First-principles data

1. HgGeTe (P3m1, #156): r2SCAN+rVV10 volume 27.0 Å³ per atom